First-principles data

With GGA-PBE, we obtain for B2 NiSi (space group Pm-3m) an energy of formation of -0.24 eV/atom. Measurements on NiSi (Pnma) find a formation enthalpy of -89.6 kJ/mol (298 K).
Calculations on orthorhombic NiPtSi2 (space group Pmn21) with WC yield an energy of formation of -0.61 eV/atom.